First-principles data

- Hf2GeO6 in I4_1/a, No. 88: r²SCAN hole self-trapping energy 0.63 eV, position of the hole polaron level relative to the valence band edge 1.76 eV